Calculated properties

the third transition state in the aqueous cleavage of the Si-F bond of Si(OH)3-F by water (helped by NH4⁺) (3 further explicit waters, etchant at 1 mol/L, associative path; at this point: Si-F breaks and 2 H transfers) was studied in ωB97M-V/SMD//B3LYP-D4, where its Wiberg bond index (WBI) for the Si-F bond to the departing group equals 0.23, its IAO-derived charge of the silicon center equals 1.91 e and its intrinsic atomic orbital (IAO) charge of the departing fluorine equals -0.63 e.
Within ωB97M-V//PBE0-D3(BJ), the gas-phase reaction SiH2(NEt2)2 → SiH2(NHEt)(NEt2) + C2H4 (remark: not checked against measurements) is found to have a molar enthalpy of reaction, Δ_rH_m, at 298 K of 74.3 kJ/mol, a Gibbs free energy change of the reaction at 298 K and 1 bar of 25 kJ/mol, a Gibbs free energy change of the reaction at 500 K and 1 bar of -11 kJ/mol and a Gibbs free energy change of the reaction at 700 K and 1 bar of -46 kJ/mol.
Br adatom on Mo(110) was studied in rev-vdW-DF2 (remark: this method missed its lab check on binding energies), where its free energy of adsorption with harmonic vibrational contributions at 200 °C and 10 Pa equals -3.04 eV, its free energy of adsorption with harmonic vibrational contributions at 300 °C and 10 Pa equals -2.83 eV and its free energy of adsorption with harmonic vibrational contributions at 400 °C and 10 Pa equals -2.62 eV.
the gas-phase reaction MoCp(allyl)(CO)2 + NH3 → MoCp(NH2)(CO)2 + propene was studied in transition-state theory on ωB97M(2)//PBE0-D3(BJ) (remark: not checked against measurements; the barrier from the reactants' complex may be much higher), where its log10(k′/s⁻¹), with k′ the pseudo-first-order rate constant at 100 Pa co-reactant and 200 °C equals -12.1, its log10(k′/s⁻¹), with k′ the pseudo-first-order rate constant at 100 Pa co-reactant and 300 °C equals -9.5 and its log10(k′/s⁻¹), with k′ the pseudo-first-order rate constant at 100 Pa co-reactant and 400 °C equals -7.7.